crystal	system	functional	O-C bond length in the molecule [Å]	widening of the opening (mean in-plane move of the nearest atoms away from the guest) [Å]	largest displacement of an atom of the sheet [Å]	deformation energy of the sheet [eV]	net spin moment [μB]
one CO molecule on free-standing monolayer h-BN with a 16-atom hole (four rings, fused as in pyrene) whose 10 rim atoms each carry one H	the relaxed defect's two sides differ, and one is called the upper, at the transition state for passing through	r2SCAN+rVV10	1.136	0.01	0.65	0.02	0.00